Computed values

WC gives KRbLaYTe4 (#10) (remark: doubtful: it includes the strain energy of another functional's geometry) an alloy formation enthalpy from the P2/m parent compounds Rb2LaYTe4 and K2LaYTe4 of 6.043 meV atom⁻¹.